Calculated properties

r²SCAN gives rhombohedral NbReO$_{6}$ (R3, #146) a volume of 13.7 A^3/atom. r²SCAN gives monoclinic Ge$_{2}$Sb$_{2}$O$_{9}$ (C2/c, #15) a volume of 10.4 A^3/atom. r²SCAN predicts that tetragonal ZnAl$_{2}$SnP$_{4}$ (I$\bar{4}$2m, #121) has a volume of 21.5 A^3/atom. r2SCAN+rVV10 gives monoclinic Sr$_{2}$GdTaO$_{6}$ (P2$_{1}$/c, #14) a volume of 14.2 A^3/atom. r2SCAN+rVV10 predicts that La4Si2PO8Cl (P21) has a volume of 18.1 A^3/atom. r²SCAN predicts that full-Heusler Ir$_{2}$MnAl has a volume of 13.7 A^3/atom. HSE gives orthorhombic Cs$_{2}$MgO$_{2}$ (Ibam, #72) a volume of 23.5 A^3/atom. r²SCAN predicts that W17InP2 (P4/mmm) has a volume of 16.6 A^3/atom. r²SCAN gives orthorhombic Ru$_{4}$Pt$_{3}$ (Pnma, #62) a volume of 14.3 A^3/atom. HSE predicts that tetragonal ordered Ge$_{0.1}$Si$_{0.9}$ (I$\bar{4}$, #82) has a volume of 20.4 A^3/atom. r2SCAN+rVV10 gives cubic In$_{7}$Cl$_{9}$ (Pa$\bar{3}$, #205) a volume of 27.3 A^3/atom. HSE predicts that perovskite LaLuO$_{3}$ has a volume of 14.7 A^3/atom. r2SCAN+U predicts that triclinic Al$_{3}$UMo$_{4}$O$_{20}$ (P$\bar{1}$, #2) has a volume of 14.7 A^3/atom. r2SCAN+rVV10 gives trigonal SrTh$_{2}$BiSb$_{2}$ (P$\bar{3}$m1, #164) a volume of 34.4 A^3/atom. r2SCAN+rVV10 gives CuHgBeAlTe4 (Pc) a volume of 27.4 A^3/atom. r²SCAN predicts that orthorhombic BaPa$_{2}$O$_{6}$ (Pnma, #62) has a volume of 17.4 A^3/atom. r²SCAN gives Na3LiMg(SO4)3 (Ia-3) a volume of 10.8 A^3/atom. r²SCAN gives orthorhombic YPd$_{4}$Cu$_{6}$Au$_{2}$ (Immm, #71) a volume of 14.6 A^3/atom. r²SCAN predicts that rhombohedral Re$_{2}$B$_{3}$ (R$\bar{3}$m, #166) has a volume of 9.6 A^3/atom. r2SCAN+rVV10 predicts that trigonal Hf$_{2}$Hg$_{2}$B$_{3}$ (P$\bar{3}$m1, #164) has a volume of 13.9 A^3/atom. r²SCAN predicts that trigonal Mg$_{4}$Cu$_{3}$Si$_{2}$ (P312, #149) has a volume of 15.6 A^3/atom. HSE predicts that Pd2Sc23Ga7O48 (P1) has a volume of 11.4 A^3/atom. r2SCAN+rVV10 gives monoclinic Li$_{2}$Ca$_{6}$Mg$_{3}$ZrS$_{12}$ (C2, #5) a volume of 22.0 A^3/atom. r2SCAN+U gives PdV2O6 (P-1) a volume of 11.4 A^3/atom.